Calculated properties

compound, space group, system, method, result
L21 Ni₂TiGa, -, "neutral titanium-site vacancy, Ti-rich", DFT-r2SCAN, defect formation enthalpy ΔHf 1.93 eV
tetragonal CaCoNiSi₂, I4̄m2, -, DFT-r2SCAN, formation enthalpy -0.60 eV/atom